{"compound": "TaNiPd2", "space_group": "I4/mmm", "method": "r²SCAN", "remark": "metallic, and in good metals electrons carry most of the heat", "K/μ": 2.41, "longitudinal speed of sound [km s⁻¹]": 5.25, "shear sound velocity [km s⁻¹]": 2.71, "average speed of sound [km s⁻¹]": 3.04, "Debye temperature (ΘD) [K]": 373, "κph,min [W m-1 K-1]": 1.0}
{"compound": "KMg(NH)(NH2)", "space_group": "Pnma", "method": "r²SCAN", "K0 [GPa]": 20}
{"compound": "ordered YGe₀.₇₅Si₀.₂₅", "space_group": "#25", "method": "r²SCAN", "E_form [eV/atom]": -0.95}
{"compound": "Ca2IrSi", "space_group": "R3m", "method": "r²SCAN+rVV10", "average Bader volume of Ca [Å3]": 26.6, "average Bader volume of Ir [Å3]": 38.9, "average Bader volume of Si [Å3]": 17.8}